DFT results

Within r²SCAN+rVV10, C6H4BrNO [P21/c] is found to have an electron effective mass along the b axis of 6.8 m_e and an electron effective mass along [001] of 11 m_e.
Sc5Rh2Ga5 [Immm] was studied in r2SCAN meta-GGA, where its modulus of elasticity in shear equals 59.6 GPa, its elastic modulus equals 151 GPa, its Poisson's coefficient ν equals 0.26, its theoretical density equals 6.00 g/cm3, its bulk modulus of elasticity equals 106 GPa and its universal anisotropy equals 0.21.
BiInS2 [P3m1] was studied in r²SCAN+rVV10, where its in-plane (ab) electron effective mass equals 0.43 m_e and its electron effective mass along [001] equals 1.2 m_e.
Within r2SCAN meta-GGA, MgGa4Al [P-6m2] is found to have a Bader volume averaged over Mg sites of 6.9 Å³, a Bader volume averaged over Ga sites of 21.8 Å³ and a Bader volume averaged over Al sites of 15.5 Å³.
Within r²SCAN with spin–orbit coupling, CsRb2TeF [P4/mmm] is found to have a spin-orbit splitting energy Δ0 of the valence band of 0.68 eV, a SOC-induced valence-band spin splitting of 0.00 meV, a k-linear spin-splitting coefficient of the valence band of 0.00 eV Å, a CB spin splitting of 0.00 meV and a spin-splitting parameter α of the conduction band of 0.00 eV Å.
Ba4Ag2Au5 [P2/m] was studied in r2SCAN meta-GGA, where its Bader volume averaged over Ba sites equals 27.5 Å³, its Bader volume averaged over Ag sites equals 27.6 Å³ and its Bader volume averaged over Au sites equals 33.3 Å³.
RbTiIO6 [P312] was studied in r²SCAN shifted to the HSE06 gap, where its n∞ equals 1.83, its ε_inf equals 3.33, its real refractive index (589 nm) equals 1.87, its long-wavelength Δn equals 0.129, its birefringence at 589 nm equals 0.147 and its constringence equals 27.
K2LiBaBr5 [Cmc21] was studied in r²SCAN with spin–orbit coupling, where its SOC-induced valence-band spin splitting equals 2 meV, its k-linear spin-splitting coefficient of the valence band equals 0.10 eV Å and its CB spin splitting equals 0.00 meV.
Rb3KAu2As2 [Pm] was studied in r²SCAN+rVV10, where its ratio of bulk modulus to shear modulus equals 2.33, its longitudinal sound velocity equals 2.55 km s⁻¹, its shear wave velocity equals 1.33 km s⁻¹, its mean sound speed equals 1.49 km s⁻¹, its Debye temperature (ΘD) equals 141 K and its minimum lattice thermal conductivity equals 0.29 W m⁻¹ K⁻¹.
Within r²SCAN+U, MoO(SO4) [P-1] is found to have a single-crystal elastic constant C45 of -39.9 GPa, a single-crystal elastic constant C46 of 26.1 GPa and a single-crystal elastic constant C56 of -22.8 GPa.
Within r2SCAN meta-GGA, MgTiRhIr [F-43m] is found to have a reflectance at 450 nm of 49 %, a reflectance at 550 nm of 50 %, a reflectance at 633 nm of 50 % and a reflectance at 650 nm of 50 %.
Na4VO4(OH) [Pnma] was studied in HSE06 hybrid DFT, where its theoretical electronic band gap equals 5.7 eV.
Ca2AuZn4Si3 [P-4m2] was studied in r2SCAN meta-GGA, where its average Bader charge of Ca equals 1.41 e, its average Bader charge of Au equals -0.97 e, its average Bader charge of Zn equals 0.04 e and its average Bader charge of Si equals -0.67 e.
Ti2O(PO4)2·H2O [P21] was studied in HSE06 hybrid DFT, where its theoretical minimum direct energy gap equals 4.71 eV and its theoretical E_gap with SO coupling equals 4.66 eV.
Ba5Ga6 [P63/mcm] was studied in r2SCAN meta-GGA, where its DOS at the Fermi level equals 0.076 per eV per atom.
Within r²SCAN+rVV10, Fr2NaEuCl6 [Fm-3m] is found to have a V/N of 31 Å³ per atom.
LaNi3Si2 [P63/mmc] was studied in r2SCAN meta-GGA, where its interband imaginary permittivity ε″ at 3 eV equals 9.2 and its interband imaginary permittivity ε″ at 5 eV equals 9.1.
Zr2PdSi2 [C2/m] was studied in r2SCAN meta-GGA, where its single-crystal elastic constant C44 equals 109 GPa, its single-crystal elastic constant C55 equals 98.5 GPa, its single-crystal elastic constant C66 equals 104 GPa, its single-crystal elastic constant C15 equals 2.2 GPa, its single-crystal elastic constant C25 equals 4.0 GPa and its single-crystal elastic constant C35 equals 5.0 GPa.
PtCuGa [P3m1] was studied in r2SCAN meta-GGA, where its unscreened intraband plasma energy equals 7.12 eV, its smallest principal Drude plasma energy ħω_p equals 5.24 eV, its lowest plasmon excitation energy equals 14.63 eV, its −ε1/ε2 at 633 nm equals 0.22, its percentage of solar radiation absorbed by an opaque slab equals 36 % and its luminous transmittance of a 10 nm thick film equals 34 %.
Hf3Ni2PdAl3 [P-62m] was studied in r2SCAN meta-GGA, where its number of 3p electrons per aluminum atom in filled states equals 2.4 and its occupied Al 3p band center relative to the Fermi level equals -3.15 eV.
inverse trirutile Cr2WO6 [P42/mnm] was studied in r²SCAN+U, where its modulus of elasticity in shear equals 115 GPa, its elastic modulus equals 296 GPa, its Poisson's coefficient ν equals 0.29, its theoretical density equals 6.81 g/cm3, its bulk modulus of elasticity equals 232 GPa and its universal anisotropy equals 1.7. As measured, Cr2WO6 (P42/mnm) has a density of 6680 kg/m³.
Fr2CdS2 [Ibam] was studied in r²SCAN+rVV10 shifted to the HSE06 gap, where its refractive index along the a axis at 589 nm equals 2.13, its RI at 589 nm (along b) equals 2.13 and its refractive index for 589 nm light polarised parallel to the c-axis equals 2.20.
Zr5AlSb3 [P63/mcm] was studied in r2SCAN meta-GGA, where its average Bader charge of Zr equals 1.06 e, its average Bader charge of Al equals -0.74 e and its average Bader charge of Sb equals -1.53 e.
Ti3TaIn2 [P-3m1] was studied in r2SCAN meta-GGA, where its size of the In NMR quadrupolar coupling CQ equals 38.6 MHz and its highest pure quadrupole resonance frequency of indium equals 6.44 MHz.
Within r2SCAN meta-GGA, Zr3Ir [Cmcm] is found to have a density of states at the Fermi level with spin-orbit coupling of 1.13 per eV per atom and a cohesive energy including spin-orbit coupling of 6.31 eV atom⁻¹.
Within r²SCAN+U, Ni3Mn2W(PO4)6 [P1] is found to have a hole mass 21° off the bc-plane normal of 3.1 m_e, an effective hole mass along a direction tilted 19° from the c axis of 4.1 m_e and a hole mass 20° off the (010) normal of 8.2 m_e.
Within r2SCAN meta-GGA, Y3ThRu4 [R-3m] is found to have a lightness (L*) of 73, a CIELAB a* (+ red, − green) of 4, a CIELAB b* of 4 and a chroma in the CIE L*a*b* colour space of 6.
Within r²SCAN+rVV10, Ru(SO4)2 [C2/m] is found to have a mean-field ordering temperature of 174 K, a paramagnetic Curie temperature θp of -176 K, an energy width of the spin-wave spectrum of 45 meV, a largest spin-wave velocity of 31 km s⁻¹ and a smallest spin wave velocity of 3.6 km s⁻¹.
Within r²SCAN+rVV10, Rb4CeAc3S8 [R-3m] is found to have an enthalpy of formation of -2.2 eV atom⁻¹.
Within r²SCAN+rVV10, VAt2Cl [Cmcm] is found to have an enthalpy of formation of -0.8 eV atom⁻¹.
Within r2SCAN meta-GGA, ordered MgIn0.5Al0.5 [R-3m] is found to have an In-5s N(EF) per eV per In atom of 0.11, an In-5p N(EF) per eV per In atom of 0.41 and an Al-3p N(EF) per eV per Al atom of 0.43.
SrIrAuGa2 [P4/nmm] was studied in r2SCAN meta-GGA, where its interband imaginary permittivity ε″ at 0.5 eV equals 71, its interband imaginary permittivity ε″ at 0.75 eV equals 57, its interband imaginary permittivity ε″ at 1 eV equals 34, its interband imaginary permittivity ε″ at 1.25 eV equals 25, its interband imaginary permittivity ε″ at 1.5 eV equals 25 and its interband imaginary permittivity ε″ at 2 eV equals 18.